Simulation summary

At the r2SCAN with spin-orbit coupling level, B2AsP (R3m) shows a valley splitting Δ$_v$ of the valence band edge at the r²SCAN level of 0.000 meV.